When Ag1 Al1 Ca1 Li1 in F4̄3m is calculated with PBEsol, the lattice constant a is 6.751 Å, the density is 3.926 g/cm³ and the mean distance to the nearest neighbour is 2.923 Å.
When beta-trisilicon tetranitride (biaxial ε∥ = +2.25%, (0001) plane) is calculated with PBEsol, the lattice constant a is 7.805 Å, the lattice constant c is 2.886 Å, the density is 3.060 g/cm³, the mean distance to the nearest neighbour is 1.754 Å, the shortest distance from Si to its first shell of neighbours is 1.752 Å and the longest distance from Si to its first shell of neighbours is 1.770 Å. Experiment gives unstrained Si3N4 (β (hP14), P63/m) a = 7.608, c = 2.911 Å. Experiment gives unstrained Si3N4 (β, P63/m) a density of 3.187 g/cm³ (X-ray density).
When Al1 As1 Fe1 Mn1 in P2₁ is calculated with PBEsol, the lattice constant a is 4.624 Å, the lattice constant b is 4.643 Å, the lattice constant c is 4.677 Å, the density is 7.043 g/cm³, the mean distance to the nearest neighbour is 2.349 Å and the β of the conventional cell is 92.94 °.
We ran r2SCAN on dicopper antimonide in P4/nmm and found that its lattice constant a is 4.001 Å, its lattice constant c is 6.055 Å, its density is 8.527 g/cm³, its mean distance to the nearest neighbour is 2.592 Å, its shortest distance from Cu to its first shell of neighbours is 2.567 Å and its longest distance from Cu to its first shell of neighbours is 2.836 Å. In experiments on it, a = 3.99, c = 6.09 Å (Cu2Sb type) and the density is 8.339 g/cm³.